Calculated properties

Task: estimate the HSE06 result for a neutral aluminum vacancy (site 2 of 2) in Sc$_{2}$HfNiCu$_{2}$Al$_{3}$ (Cm, monoclinic) (supercell of 27 atoms).
Answer: density of states within about 0.4 eV of the Fermi level 0.444 states/eV per atom

Task: estimate the r2SCAN result for a neutral H interstitial in NaLi2AcP2 (P-3m1) (54-atom cell, from the pure elements).
Answer: defect formation energy 1.0 eV

Q: What does r2SCAN+rVV10 give for the (110) V$_{2}$Cr$_{2}$GaSe$_{8}$ surface (Imm2, orthorhombic) (5.0 Å slab)?
A: The density of states within about 0.2 eV of the Fermi level is 0.282 states/eV per atom, the spin polarisation near the Fermi level is 100 % and the largest spin moment on one atom is 3.032 μB.

Task: estimate the AM05 result for Ba$_{2}$PbBr$_{3}$I$_{3}$ (P$\bar{6}$2m, hexagonal).
Answer: volume 35 Å³/atom

Q: What does r2SCAN+rVV10 give for a neutral Si-on-Hf antisite in HfSi2O6 (C2/c) (36-atom cell)?
A: The calculated widest gap near the Fermi level is 5.680 eV and the calculated gap between filled and empty levels is 5.680 eV.

Q: What does r2SCAN give for a neutral O interstitial in Si8CGe7 (Cm) (32-atom cell)?
A: The density of states within about 0.4 eV of the Fermi level is 0.081 states/eV per atom.

Q: What does OFR2 give for Zr substituting for Sc in ScPtGa (Pnma) (1 in 8)?
A: The density of states within about 0.4 eV of the Fermi level is 0.539 states/eV per atom.

Task: estimate the PBEsol result for a (11$\bar{2}$0)-oriented film of TiSe (~8 Å thick).
Answer: work function 3.8 eV